Calculated properties

zinc-blende GaSb [F-43m], Te on Sb's site next to Zn on Ga's site, in its lowest form at each charge by hybrid DFT (HSE06) (remark: not checked against measurements) -> defect relaxation volume for q = 0 1.8 Å^3, strain derivative of the formation energy in charge state 0 under tensile biaxial strain in the (001) plane -7 meV/%, lowest slope of formation energy vs. tensile strain among defect orientations, uniaxial stress along [110], charge 0 -5 meV/%, strain derivative of the defect formation energy for uniaxial stress along [110] (tensile strain positive), charge state 0, maximum over defect orientations -2 meV/%
m-HfO2, Nb–Sc complex (Nb_Hf–Sc_Hf), most favourable atomic arrangement for each defect charge by HSEsol (remark: not checked against measurements) -> relaxation volume of the defect with charge +1, electron chemical potential at the VBM -3.5 Å^3, V_rel (q = +1, EF = CBM) -1.7 Å^3
theta-Al2O3 [C2/m], interstitial Co, in the lowest form on its migration path by DFT (r2SCAN) (remark: a rival form or path lies close; not checked against measurements) -> defect relaxation volume for q = 0 12.1 Å^3
HfSiO4 [I41/amd], Y on Hf's site next to interstitial H, in its lowest form at each charge by HSEsol (remark: the pair may not be bound; not checked against measurements) -> relaxation volume of the defect with charge -2, electron chemical potential at the VBM 11.6 Å^3, V_rel (q = -2, EF = CBM) 4.4 Å^3, change in formation energy per unit tensile biaxial strain in the (001) plane for charge state -2 with the Fermi level at the valence band maximum -164 meV/%, strain sensitivity of the defect formation energy under [100] uniaxial tensile stress, signed minimum over orientations (q = -2, Fermi level at VBM) -105 meV/%, maximum strain derivative of the defect formation energy over orientations, uniaxial tension along [100], charge state -2, Fermi level at the VBM -50 meV/%
CaF2 [Fm-3m], Y on Ca's site next to a vacancy of F, in its lowest form at each charge by DD-r2SCAN (remark: not checked against measurements) -> defect relaxation volume for q = 0 3.1 Å^3, strain derivative of the formation energy in charge state 0 under tensile biaxial strain in the (001) plane -26 meV/%, lowest slope of formation energy vs. tensile strain among defect orientations, uniaxial stress along [110], charge 0 -10 meV/%, strain derivative of the defect formation energy for uniaxial stress along [110] (tensile strain positive), charge state 0, maximum over defect orientations -4 meV/%
4H-CSi [P63mc, No. 186], N–Sc complex (N_C–Sc_Si), most favourable atomic arrangement for each defect charge by hybrid DFT (HSE06) (remark: not checked against measurements) -> defect relaxation volume for q = 0 6.4 Å^3, strain derivative of the formation energy in charge state 0 under tensile biaxial strain in the (001) plane -234 meV/%, lowest slope of formation energy vs. tensile strain among defect orientations, uniaxial stress along [100], charge 0 -108 meV/%, strain derivative of the defect formation energy for uniaxial stress along [100] (tensile strain positive), charge state 0, maximum over defect orientations -61 meV/%
rutile O2Sn, Nb–vacancy complex (Nb_Sn–V_Sn), most favourable atomic arrangement for each defect charge by DD-r2SCAN (remark: not checked against measurements) -> relaxation volume of the defect with charge -3, electron chemical potential at the VBM 7.7 Å^3, V_rel (q = -3, EF = CBM) -18.2 Å^3, change in formation energy per unit tensile biaxial strain in the (001) plane for charge state -3 with the Fermi level at the valence band maximum -206 meV/%, ∂E_form/∂ε for [100] uniaxial loading with free lateral relaxation, tensile strain positive, charge -3, Fermi energy at the VBM -41 meV/%
rutile GeO2, Br at an interstitial site, in the most stable geometry along its diffusion pathway by DFT (r2SCAN) (remark: a rival form or path lies close; not checked against measurements) -> relaxation volume of the defect with charge -1, electron chemical potential at the VBM 25.5 Å^3, V_rel (q = -1, EF = CBM) 17.2 Å^3
cubic O3Y2 [Ia-3, No. 206], Ti substituting for Y, most favourable atomic arrangement for each defect charge by hybrid DFT (HSE06) (remark: not checked against measurements) -> relaxation volume of the defect with charge +1, electron chemical potential at the VBM -15.2 Å^3, V_rel (q = +1, EF = CBM) -10.6 Å^3, change in formation energy per unit tensile biaxial strain in the (001) plane for charge state +1 with the Fermi level at the valence band maximum 144 meV/%, strain sensitivity of the defect formation energy under [110] uniaxial tensile stress, signed minimum over orientations (q = +1, Fermi level at VBM) 42 meV/%, maximum strain derivative of the defect formation energy over orientations, uniaxial tension along [110], charge state +1, Fermi level at the VBM 74 meV/%
wurtzite GaN, Mn–Sn complex (Mn_Ga–Sn_Ga), most favourable atomic arrangement for each defect charge by DD-r2SCAN (remark: not checked against measurements) -> relaxation volume of the defect with charge +1, electron chemical potential at the VBM 8.2 Å^3, V_rel (q = +1, EF = CBM) 14.2 Å^3, change in formation energy per unit tensile biaxial strain in the (001) plane for charge state +1 with the Fermi level at the valence band maximum -243 meV/%, strain sensitivity of the defect formation energy under [100] uniaxial tensile stress, signed minimum over orientations (q = +1, Fermi level at VBM) -106 meV/%, maximum strain derivative of the defect formation energy over orientations, uniaxial tension along [100], charge state +1, Fermi level at the VBM -67 meV/%
rhombohedral LaAlO3 [R-3c], interstitial Br, in the lowest form on its migration path by hybrid DFT (HSE06) (remark: rough, as the host's stress is far from linear; a rival form or path lies close; not checked against measurements) -> relaxation volume of the defect with charge -1, electron chemical potential at the VBM 34.3 Å^3, V_rel (q = -1, EF = CBM) 35.7 Å^3
low quartz (O2Si), S–S complex (S_O–S_O), most favourable atomic arrangement for each defect charge by DFT (r2SCAN) (remark: depends on the cell's size; not checked against measurements) -> relaxation volume of the defect with charge +2, electron chemical potential at the VBM 16.9 Å^3, V_rel (q = +2, EF = CBM) 46.7 Å^3, change in formation energy per unit tensile biaxial strain in the (001) plane for charge state +2 with the Fermi level at the valence band maximum -113 meV/%, strain sensitivity of the defect formation energy under [100] uniaxial tensile stress, signed minimum over orientations (q = +2, Fermi level at VBM) -54 meV/%, maximum strain derivative of the defect formation energy over orientations, uniaxial tension along [100], charge state +2, Fermi level at the VBM -33 meV/%
MgO [Fm-3m], B on Mg's site next to Ti on Mg's site, in its lowest form at each charge by DD-r2SCAN (remark: not checked against measurements) -> relaxation volume of the defect with charge +3, electron chemical potential at the VBM 6.1 Å^3, V_rel (q = +3, EF = CBM) 37.2 Å^3, biaxial strain coefficient of the defect formation energy ((001) plane, tensile positive), lowest value over all orientations, charge state +3, Fermi energy at the valence-band edge -108 meV/%, largest (most positive) strain derivative of the formation energy among defect orientations, (001) biaxial tension, charge state +3, Fermi level at the valence band maximum -74 meV/%, strain sensitivity of the defect formation energy under [110] uniaxial tensile stress, signed minimum over orientations (q = +3, Fermi level at VBM) -73 meV/%, maximum strain derivative of the defect formation energy over orientations, uniaxial tension along [110], charge state +3, Fermi level at the VBM -3 meV/%
α-Ge, substitutional Au, most favourable atomic arrangement for each defect charge by DFT (r2SCAN) (remark: the spin is unsure) -> defect relaxation volume for q = 0 4.7 Å^3, strain derivative of the formation energy in charge state 0 under tensile biaxial strain in the (001) plane -27 meV/%, ∂E_form/∂ε for [110] uniaxial loading with free lateral relaxation, tensile strain positive, charge 0 -13 meV/%
β-N4Si3 [P63/m, No. 176], Hf–P complex (Hf_Si–P_Si), most favourable atomic arrangement for each defect charge by DFT (r2SCAN) (remark: not checked against measurements) -> relaxation volume of the defect with charge -3, electron chemical potential at the VBM 15.1 Å^3, V_rel (q = -3, EF = CBM) 8.2 Å^3, change in formation energy per unit tensile biaxial strain in the (001) plane for charge state -3 with the Fermi level at the valence band maximum -538 meV/%, strain sensitivity of the defect formation energy under [100] uniaxial tensile stress, signed minimum over orientations (q = -3, Fermi level at VBM) -239 meV/%, maximum strain derivative of the defect formation energy over orientations, uniaxial tension along [100], charge state -3, Fermi level at the VBM -73 meV/%
monoclinic ZrO2 [P21/c], Ca on Zr's site next to Ti on Zr's site, in its lowest form at each charge by DFT (r2SCAN) (remark: not checked against measurements) -> relaxation volume of the defect with charge -2, electron chemical potential at the VBM 5.8 Å^3, V_rel (q = -2, EF = CBM) 5.5 Å^3, change in formation energy per unit tensile biaxial strain in the (001) plane for charge state -2 with the Fermi level at the valence band maximum -68 meV/%, ∂E_form/∂ε for [100] uniaxial loading with free lateral relaxation, tensile strain positive, charge -2, Fermi energy at the VBM -99 meV/%
zinc-blende InP, Mg–Si complex (Mg_In–Si_In), most favourable atomic arrangement for each defect charge by hybrid DFT (HSE06) -> defect relaxation volume for q = 0 -19.9 Å^3, minimum dE_f/dε over defect orientations for biaxial tensile strain in the (001) plane, charge state 0 70 meV/%, largest (most positive or least negative) strain derivative of the formation energy among defect orientations, (001) biaxial tension, q = 0 84 meV/%, lowest slope of formation energy vs. tensile strain among defect orientations, uniaxial stress along [110], charge 0 31 meV/%, strain derivative of the defect formation energy for uniaxial stress along [110] (tensile strain positive), charge state 0, maximum over defect orientations 42 meV/%
diamond cubic Si, In–S complex (In_Si–S_Si), most favourable atomic arrangement for each defect charge by DD-r2SCAN -> defect relaxation volume for q = 0 9.9 Å^3, strain derivative of the formation energy in charge state 0 under tensile biaxial strain in the (001) plane -78 meV/%, lowest slope of formation energy vs. tensile strain among defect orientations, uniaxial stress along [110], charge 0 -55 meV/%, strain derivative of the defect formation energy for uniaxial stress along [110] (tensile strain positive), charge state 0, maximum over defect orientations -18 meV/%
sphalerite SeZn, vacancy–H complex (V_Se–H_i), most favourable atomic arrangement for each defect charge by DD-r2SCAN (remark: not checked against measurements) -> relaxation volume of the defect with charge +1, electron chemical potential at the VBM 1.0 Å^3, V_rel (q = +1, EF = CBM) 12.2 Å^3, biaxial strain coefficient of the defect formation energy ((001) plane, tensile positive), lowest value over all orientations, charge state +1, Fermi energy at the valence-band edge -25 meV/%, largest (most positive) strain derivative of the formation energy among defect orientations, (001) biaxial tension, charge state +1, Fermi level at the valence band maximum 40 meV/%, strain sensitivity of the defect formation energy under [110] uniaxial tensile stress, signed minimum over orientations (q = +1, Fermi level at VBM) -16 meV/%, maximum strain derivative of the defect formation energy over orientations, uniaxial tension along [110], charge state +1, Fermi level at the VBM 56 meV/%
ZB AsGa, Pt at an interstitial site, in the most stable geometry along its diffusion pathway by hybrid DFT (HSE06) (remark: the same calculation in r2SCAN missed its lab check) -> defect relaxation volume for q = 0 16.7 Å^3
TaB2 [P6/mmm], Cl trapped at a vacancy of B, Cl next to 1 B by DFT (r2SCAN) (remark: the real crystal is probably full of vacancies, unlike this ideal one; rough, from a coarse k-mesh) -> trace of the relaxation volume tensor 17.6 Å^3